DFT results

When Y replacing La neighboring Y replacing La (Y$_{La}$–Y$_{La}$) in hexagonal La$_{2}$O$_{3}$ (charge -1, spin 1/2, about C1 symmetry, nucleus: La with 7 O at 2.31 to 2.77 Å, 6.65 Å from the atom with the most spin) is calculated with DD-PBE0 on HSE06 geometries (remark: the defect's images may have set the spin's place; the isotropic part lacks core polarization), the isotropic ¹³⁹La hyperfine coupling a is 15.2 MHz and the axial ¹³⁹La hyperfine coupling b (A∥ = a + 2b) is -0.28 MHz. When La replacing Al neighboring La replacing Al (La$_{Al}$–La$_{Al}$) in α-Al$_{2}$O$_{3}$ (charge -1, spin 1/2, about C1 symmetry, nucleus: La with 10 O at 2.18 to 3.04 Å, part of the defect and with the most spin) is calculated with r2SCAN on HSE06 geometries (remark: hardly checked against measurements for such a metal; the orbital term is left out, and may be large; the isotropic part lacks core polarization), the isotropic ¹³⁹La hyperfine coupling a is 229 MHz and the axial ¹³⁹La hyperfine coupling b (A∥ = a + 2b) is 7.83 MHz. We ran HSE06 on La replacing Hf neighboring C replacing O (La$_{Hf}$–C$_{O}$) in monoclinic HfO$_{2}$ in P2$_{1}$/c (charge -2, spin 1/2, on the O site with 4 Hf at a mean 2.20 Å, about C1 symmetry, nucleus: La with 6 O at 2.25 to 2.46 Å and 1 C at 2.37 Å, part of the defect, 2.37 Å from the atom with the most spin) (remark: the isotropic part lacks core polarization) and found that its isotropic ¹³⁹La hyperfine coupling a is 331 MHz and its axial ¹³⁹La hyperfine coupling b (A∥ = a + 2b) is 71.7 MHz. When Sc replacing Hf neighboring La replacing Zr (Sc$_{Hf}$–La$_{Zr}$) in HfZrO$_{4}$ in Pc (polar orthorhombic phase, Hf and Zr in alternate (001) planes, charge -1, spin 1/2, about C1 symmetry, nucleus: La with 8 O at 2.30 to 2.93 Å, part of the defect, 2.31 Å from the atom with the most spin) is calculated with r2SCAN on HSE06 geometries (remark: this charge is never the stable one; the isotropic part lacks core polarization), the isotropic ¹³⁹La hyperfine coupling a is 147 MHz and the axial ¹³⁹La hyperfine coupling b (A∥ = a + 2b) is 50.7 MHz. We ran DD-PBE0 on HSE06 geometries on La replacing Zr (La$_{Zr}$) in zircon (ZrSiO$_{4}$) (charge 0, spin 1/2, about C1 symmetry, nucleus: La with 8 O at 2.32 to 2.48 Å, part of the defect, 4.87 Å from the atom with the most spin) (remark: the defect's images may have set the spin's place; the isotropic part lacks core polarization) and found that its isotropic ¹³⁹La hyperfine coupling a is 11.9 MHz and its axial ¹³⁹La hyperfine coupling b (A∥ = a + 2b) is 7.10 MHz. We ran PBEsol on HSE06 geometries on Ti replacing Zr neighboring La replacing Zr (Ti$_{Zr}$–La$_{Zr}$) in m-ZrO$_{2}$ (charge -2, spin 1/2, about C1 symmetry, nucleus: La with 7 O at 2.27 to 2.48 Å, part of the defect, 3.8 Å from the atom with the most spin) (remark: hardly checked against measurements for such a metal; the isotropic part lacks core polarization) and found that its isotropic ¹³⁹La hyperfine coupling a is 4.81 MHz and its axial ¹³⁹La hyperfine coupling b (A∥ = a + 2b) is 0.58 MHz.